First-principles data

crystal  case  method  remark  result
bare TiO2 anatase (101) surface  intact adsorbed CoCp(CO)2, surface coverage 0.86 nm⁻²  r2SCAN on r2SCAN+rVV10 geometries  -  shift of the vacuum level by the adsorbate (relative to the adsorbate-free surface) -0.83 eV
Be-doped polar orthorhombic HfO2 (Pca2₁) with Be on 3.12% of cation sites and charge-compensating vacancies on 1.56% of O sites  (001)-oriented film at -2% epitaxial strain, biaxial, one Hf31BeO63 special quasirandom structure, uniform switching through the Pbcm phase, oxygen ions passing through the cation planes  r2SCAN meta-GGA  not checked against measurements  switching barrier 160.3 meV per formula unit; energy of the reversed state relative to the start, with the dopants left in place 12.8 meV per formula unit; spontaneous polarization (half the charge switched along c) 70.7 μC/cm²
OH-terminated amorphous SiO2 (4.1 OH nm⁻²)  band of the Si-O stretch of OH bonded to Si (2 modes per cell) at the reacting site after the step O-H* + Si(nPr)(OMe)3 → O-Si(nPr)(OMe)2* + MeOH, 1.5 nm² per periodic cell  r2SCAN+rVV10  such values missed their lab check in r2SCAN+rVV10; one small patch, and a learned potential made the glass; the product may have lower forms; less sure, as it couples to atoms that were held  harmonic wavenumber (intensity-weighted mean) 963 cm-1; harmonic wavenumber with D in place of H 968 cm-1
O-vacancy defect close to the HfO2-on-InP(001) interface (InP termination: In)  0.3 Å into the amorphous HfO2 from interface 1, the upper cation-terminated (001) face of InP against HfO2, at a site bonded to 1 Hf + 2 In  r2SCAN meta-GGA  one site in one model; a metastable level in HSE06; includes a wider rearrangement of the stack; the same calculation in HSE06 missed its lab check  transition level above valence band of InP (+1/0) 0.73 eV
hydroxylated α-Al2O3(0001), with 15.3 bridging OH per nm²  reaction O-H* + (O)2BCl* → (O)3B* + HCl (later ligand exchange; following O-H* + BCl3 → O-BCl2* + HCl and then O-H* + O-BCl2* → (O)2BCl* + HCl; the grafted B is bonded to two O and one OH of the surface), 1.37 nm² cell  transition-state theory on RPBE//r2SCAN+rVV10  r2SCAN+rVV10 missed its lab check on barriers  log10 of the rate constant of crossing the barrier in s⁻¹ (100 °C) 11.0; log10 of the rate constant of crossing the barrier in s⁻¹ (200 °C) 11.4; log10 of the rate constant of crossing the barrier in s⁻¹ (300 °C) 11.7; log10 of the rate constant of crossing the barrier in s⁻¹ (400 °C) 11.9
GaN  pair made of Ga-site Sn and F at an interstitial site, charge +1, spin 1/2, about C1 symmetry, nucleus: Ga with 4 N at 1.89 to 1.95 Å, 1.89 Å from the atom with the most spin  HSE06 hybrid DFT  -  quadrupole coupling eQVzz/h of ⁶⁹Ga 18.7 MHz; field-gradient asymmetry η 0.34; net spin on the atom (in its Voronoi cell) -0.004 electrons; net s spin on the atom (in its PAW sphere) -0.006 electrons; net p spin on the atom (in its PAW sphere) -0.010 electrons; net d spin on the atom (in its PAW sphere) 0.011 electrons
a free-standing (010) film of 6 cation layers cut from polar orthorhombic (Pca21) HfO2  polar axis c, with 4 H2O taken up on each face per 26 Å² cell  HSE06 on r2SCAN+rVV10 geometries  not checked against measurements; the bare film is only metastable; some molecules are loosely bound and turn easily; sensitive to the arrangement of H  change in ionisation energy from the bare film (from the bulk band edge, mean of both faces) 0.08 eV
amorphous 3:1:2 indium-gallium-zinc oxide  O atom (bonded to 3 In and 1 Zn; 3.54 Å from the defect) at an O vacancy with one H 2.0 Å away (charge -1; as H on metal; the missing O was bonded to 3 In; the metals nearest to the vacant site are In at 1.7 Å, In at 1.7 Å, In at 2.2 Å, Ga at 3.6 Å and Ga at 3.6 Å)  r2SCAN meta-GGA  such values missed their lab check; a learned potential made the glass; metals trap two of the electrons, and in HSE06 such forms are almost never as stable as charge +1  quadrupole coupling C_Q of ¹⁷O -1.62 MHz; field-gradient asymmetry η 0.78